Task: estimate the MACE-MPA-0 (machine-learned potential) result for AuCuIn2O2Se2 (P-4m2) (remark: without LO-TO splitting).
Answer: highest phonon wavenumber at q = 0 (without LO–TO splitting) 473 cm^-1

Q: What does rVV10 give for C10H9NO2 (P21) (remark: without LO-TO splitting)?
A: The highest phonon wavenumber at q = 0 (without LO–TO splitting) is 3124 cm^-1.

Task: estimate the PET-OMat-S (machine-learned potential) result for ordered AlAs0.25Sb0.75 (I-42m) (remark: without LO-TO splitting).
Answer: highest phonon wavenumber at q = 0 (without LO–TO splitting) 340 cm^-1

Task: estimate the r²SCAN result for WMnFeAl (F-43m) (remark: without LO-TO splitting).
Answer: highest phonon wavenumber at q = 0 (without LO–TO splitting) 364 cm^-1

Q: What does MACE-MPA-0 (machine-learned potential) give for CdBi2O6 (P-31m) (remark: without LO-TO splitting)?
A: The highest phonon wavenumber at q = 0 (without LO–TO splitting) is 560 cm^-1.

Q: What does r²SCAN give for Mn3FeHg2Al2 (Fmmm) (remark: doubtful; without LO-TO splitting)?
A: The highest phonon wavenumber at q = 0 (without LO–TO splitting) is 289 cm^-1.

Q: What does SevenNet-l3i5 (machine-learned potential) give for BaNiGe3 (I4mm) (remark: without LO-TO splitting)?
A: The highest phonon wavenumber at q = 0 (without LO–TO splitting) is 195 cm^-1.

Q: What does HSE give for Y3Ga2SiGe (Cm) (remark: without LO-TO splitting)?
A: The highest phonon wavenumber at q = 0 (without LO–TO splitting) is 331 cm^-1.

Task: estimate the MACE-MPA-0+D3(BJ) (machine-learned potential) result for LaAuO2 (P2/c) (remark: without LO-TO splitting).
Answer: highest phonon wavenumber at q = 0 (without LO–TO splitting) 476 cm^-1

Q: What does PET-MAD-S 1.6 (machine-learned potential) give for Sr2CaTl2As4 (C2/m) (remark: without LO-TO splitting)?
A: The highest phonon wavenumber at q = 0 (without LO–TO splitting) is 178 cm^-1.

Q: What does HSE give for WNb3C2N2 (P3m1) (remark: without LO-TO splitting)?
A: The highest phonon wavenumber at q = 0 (without LO–TO splitting) is 747 cm^-1.

Task: estimate the MACE-MPA-0 (machine-learned potential) result for Ga5AsSe4 (Immm) (remark: without LO-TO splitting).
Answer: highest phonon wavenumber at q = 0 (without LO–TO splitting) 141 cm^-1